We ran r2SCAN+rVV10 on cation-codoped polar orthorhombic ZrO2 containing Ba (3.12% of cation sites) and W (3.12% of cation sites) (fully relaxed, single Zr30BaWO64 SQS) and found that its ECN(Ba) is 7.0, its mean bond distance of Ba to its bonded neighbours is 2.495 Å, its ECN(Zr) is 6.6, its mean bond distance of Zr to its bonded neighbours is 2.145 Å, its ECN(W) is 6.1 and its mean bond distance of W to its bonded neighbours is 1.966 Å.